With r2SCAN, we obtain for Sr3(BO3)P (P63/mmc) a mean Bader atomic volume of strontium of 18.9 Å³, a mean Bader atomic volume of boron of 1.7 Å³, a mean Bader atomic volume of phosphorus of 47.5 Å³ and a mean Bader atomic volume of oxygen of 15.6 Å³.
Calculations on CrBON (Pmc2$_1$, No. 26) with r2SCAN yield a mean Bader atomic volume of chromium of 10.6 Å³, a mean Bader atomic volume of boron of 1.5 Å³, a mean Bader atomic volume of oxygen of 10.3 Å³ and a mean Bader atomic volume of nitrogen of 10.9 Å³.
Calculations on Sc$_3$CuSn$_3$ (C2/m, No. 12) with r2SCAN yield a mean Bader atomic volume of scandium of 13.0 Å³, a mean Bader atomic volume of copper of 18.3 Å³ and a mean Bader atomic volume of tin of 31.7 Å³.
Calculations on Ca2LaNi4In2 (C2/m) with r2SCAN yield a mean Bader atomic volume of calcium of 14.3 Å³, a mean Bader atomic volume of lanthanum of 24.2 Å³, a mean Bader atomic volume of nickel of 20.0 Å³ and a mean Bader atomic volume of indium of 25.7 Å³.
Calculations on MgAu5Zn4 (P4/mmm) with r2SCAN yield a mean Bader atomic volume of magnesium of 5.6 Å³, a mean Bader atomic volume of gold of 21.7 Å³ and a mean Bader atomic volume of zinc of 11.4 Å³.
With r2SCAN, we obtain for Ti$_6$AuGa$_5$ (Immm, No. 71) a mean Bader atomic volume of titanium of 11.8 Å³, a mean Bader atomic volume of gold of 23.9 Å³ and a mean Bader atomic volume of gallium of 18.8 Å³.
Calculations on Sc$_3$AlC$_3$ (Pmma, No. 51) with r2SCAN yield a mean Bader atomic volume of scandium of 11.0 Å³, a mean Bader atomic volume of aluminum of 23.7 Å³ and a mean Bader atomic volume of carbon of 15.3 Å³.
With r2SCAN+rVV10, we obtain for C$_4$H$_{10}$Al$_3$FNO$_{13}$P$_3$ (P$\bar{1}$, No. 2) a mean Bader atomic volume of fluorine of 13.8 Å³.
Calculations on CsLiMnS$_2$ (I$\bar{4}$m2, No. 119) with r2SCAN yield a mean Bader atomic volume of cesium of 36.0 Å³, a mean Bader atomic volume of lithium of 3.3 Å³, a mean Bader atomic volume of manganese of 14.0 Å³ and a mean Bader atomic volume of sulfur of 33.4 Å³.
With r2SCAN+rVV10, we obtain for C8H20N4P2S2 (P21/c) a mean Bader atomic volume of carbon of 10.9 Å³, a mean Bader atomic volume of hydrogen of 6.3 Å³, a mean Bader atomic volume of phosphorus of 6.2 Å³, a mean Bader atomic volume of nitrogen of 14.3 Å³ and a mean Bader atomic volume of sulfur of 37.6 Å³.
With r2SCAN, we obtain for Au$_2$AlSn (P2$_1$/m, No. 11) a mean Bader atomic volume of gold of 24.7 Å³, a mean Bader atomic volume of aluminum of 7.5 Å³ and a mean Bader atomic volume of tin of 20.7 Å³.
With r2SCAN+rVV10, we obtain for C$_5$H$_4$BaN$_2$O$_5$ (P$\bar{1}$, No. 2) a mean Bader atomic volume of barium of 24.1 Å³, a mean Bader atomic volume of carbon of 7.4 Å³, a mean Bader atomic volume of oxygen of 15.9 Å³, a mean Bader atomic volume of nitrogen of 13.3 Å³ and a mean Bader atomic volume of hydrogen of 3.2 Å³.
With r2SCAN, we obtain for Mg$_3$Au$_2$Al (Ibam, No. 72) a mean Bader atomic volume of magnesium of 6.9 Å³, a mean Bader atomic volume of gold of 41.9 Å³ and a mean Bader atomic volume of aluminum of 9.9 Å³.
Calculations on PuZnPO (R$\bar{3}$m, No. 166) with r2SCAN yield a mean Bader atomic volume of plutonium of 19.1 Å³, a mean Bader atomic volume of zinc of 13.3 Å³, a mean Bader atomic volume of phosphorus of 23.5 Å³ and a mean Bader atomic volume of oxygen of 13.2 Å³.
With r2SCAN+rVV10, we obtain for AlSe (C2/m) a mean Bader atomic volume of aluminum of 10.2 Å³ and a mean Bader atomic volume of selenium of 38.5 Å³.
With r2SCAN+rVV10, we obtain for (C6H10N2)(ClO4)2 (P-1) a mean Bader atomic volume of carbon of 10.2 Å³, a mean Bader atomic volume of hydrogen of 3.8 Å³, a mean Bader atomic volume of oxygen of 16.3 Å³, a mean Bader atomic volume of nitrogen of 12.1 Å³ and a mean Bader atomic volume of chlorine of 5.3 Å³.